Calculated properties

A sheet of WMoS2Te2 (Pm) (2 layers) was studied in PBE+D3(BJ), where its cleavage energy equals 0.55 J/m².

A two-dimensional crystal of BiC₂Nb (R3m) (1 layer) was studied in PET-OMat-S+D3(BJ) (machine-learned potential), where its cleavage energy equals 0.57 J/m².

Within PET-OMAD-S+D3(BJ) (machine-learned potential), a two-dimensional crystal of S₃Sb₂ (R-3m) (2 layers) is found to have a cleavage energy of 0.58 J/m².

Within PBE+D3(BJ), a two-dimensional crystal of CO₂Ti₂ (I-4m2) (2 layers) is found to have a cleavage energy of 0.57 J/m².